DFT results

| Formula | Space group | Functional | Remark | Result |
|---|---|---|---|---|
| orthorhombic cesium gold calcium telluride (CsAuCaTe2) | #67 | optB88-vdW | - | mh* (harmonic average over directions) 0.927 m₀ |
| rhombohedral calcium lanthanum tantalum oxide (Ca2LaTaO6) | #148 | r²SCAN+D3(BJ)-ATM | - | mh* (harmonic average over directions) 2.831 m₀ |
| monoclinic copper indium aluminum oxide (Cu2InAlO4) | #12 | PBEsol+U | doubtful | mh* (harmonic average over directions) 1.812 m₀ |
| monoclinic Li2S2Se2SnZn | #5 | TASK | doubtful | mh* (harmonic average over directions) 0.694 m₀ |
| triclinic Br3Cl3GeRbSc | #1 | mBEEF | doubtful | mh* (harmonic average over directions) 4.171 m₀ |
| cubic C2N4Sn | #224 | GLLB-SC | doubtful | mh* (harmonic average over directions) 3.195 m₀ |
| tetragonal barium strontium fluoride (BaSrF4) | #123 | DFT-PBEsol | doubtful | mh* (harmonic average over directions) 2.851 m₀ |
| ZnSeSC2O6F6 | R3 | HSE06+D3(BJ) | - | mh* (harmonic average over directions) 2.740 m₀; G_Hill 8.54 GPa; Hill Young's modulus EH 21.13 GPa; frequency of the highest optical mode at Γ in the computed cell 1252 cm^-1; energy relative to the composition-weighted average of ZnS2C2O6F6 and ZnSe2C2O6F6 in their R-3 forms 1.058 meV atom⁻¹; polycrystalline Poisson's ratio ν (Hill average) 0.238 |
| orthorhombic BiCsLi4RbSb | #25 | DFT-r2SCAN | doubtful | mh* (harmonic average over directions) 0.327 m₀ |
| tetragonal FH3K4 | #139 | DFT-PBEsol | - | mh* (harmonic average over directions) 1.153 m₀; G_Hill 12.60 GPa; Hill Young's modulus EH 30.63 GPa; elastic stiffness constant C11 38.53 GPa; elastic stiffness constant C12 7.78 GPa |
| LaAlSeS | Pm | mTASK | - | mh* (harmonic average over directions) 0.625 m₀ |
| monoclinic Al2SSe | #8 | r²SCAN+D3(BJ) | - | mh* (harmonic average over directions) 0.513 m₀ |
| cubic palladium thallium bromide (PdTl2Br6) | #225 | r²SCAN+SOC | - | mh* (harmonic average over directions) 1.178 m₀ |
| monoclinic strontium lead tin telluride (SrPb2SnTe4) | #10 | optPBE-vdW | doubtful | mh* (harmonic average over directions) 0.121 m₀ |
| rhombohedral magnesium cadmium zinc sulfide (MgCdZn5S7) | #160 | DFT-PBEsol | - | mh* (harmonic average over directions) 0.546 m₀ |
| tetragonal I2K2NaORb | #107 | DFT-r2SCAN | doubtful | mh* (harmonic average over directions) 1.760 m₀ |
| tetragonal sodium lithium magnesium selenide (NaLiMgSe2) | #119 | vdW-DF-cx | - | mh* (harmonic average over directions) 0.768 m₀ |
| monoclinic yttrium scandium aluminum nitride (YSc3Al2N6) | #10 | DFT-PBEsol | doubtful: the gap is so narrow that the bands may be inverted | mh* (harmonic average over directions) 0.279 m₀ |
| orthorhombic BeCd3Se2Te2 | #35 | DFT-r2SCAN | doubtful | mh* (harmonic average over directions) 0.577 m₀ |
| rhombohedral MgSe3Te2Zn4 | #160 | DFT (LDA) | - | mh* (harmonic average over directions) 0.252 m₀ |
| orthorhombic AlCl2GaO2 | #25 | r²SCAN+D3(BJ) | doubtful | mh* (harmonic average over directions) 1.954 m₀ |
| rhombohedral lithium yttrium selenide (LiYSe2) | #160 | SG4 | - | mh* (harmonic average over directions) 0.429 m₀ |
| rhombohedral sodium zinc arsenide (Na4ZnAs2) | #166 | DFT-r2SCAN | - | mh* (harmonic average over directions) 0.749 m₀ |
| cubic magnesium lead oxide (MgPb3O4) | #215 | AM05 | - | mh* (harmonic average over directions) 1.021 m₀ |
| rhombohedral cadmium mercury zinc sulfide (Cd2HgZn2S5) | #160 | DFT-r2SCAN | - | mh* (harmonic average over directions) 0.445 m₀ |
| orthorhombic CdS2SeTeZn3 | #25 | DFT-HSE06 | doubtful | mh* (harmonic average over directions) 0.339 m₀ |
| monoclinic CsFH | #12 | DFT-r2SCAN | doubtful | mh* (harmonic average over directions) 2.185 m₀ |
| Na2InAlSeS3 | P1 | TASK | doubtful | mh* (harmonic average over directions) 0.973 m₀ |
| tetragonal cesium rubidium magnesium antimonide (CsRbMg2Sb2) | #99 | DFT-r2SCAN | - | mh* (harmonic average over directions) 0.524 m₀ |
| monoclinic Cd5S4Se2Zn | #8 | DFT-r2SCAN | - | mh* (harmonic average over directions) 0.383 m₀ |
| monoclinic sodium yttrium scandium selenide (Na2YScSe4) | #10 | DFT-r2SCAN | - | mh* (harmonic average over directions) 0.439 m₀ |
| cubic CsH6RbSi | #216 | DFT-PBEsol | - | mh* (harmonic average over directions) 1.521 m₀; G_Hill 9.71 GPa; Hill Young's modulus EH 24.82 GPa; frequency of the highest optical mode at Γ in the computed cell 1744 cm^-1; energy relative to the composition-weighted average of Cs2SiH6 and Rb2SiH6 in their Fm-3m forms 4.020 meV atom⁻¹; polycrystalline Poisson's ratio ν (Hill average) 0.278 |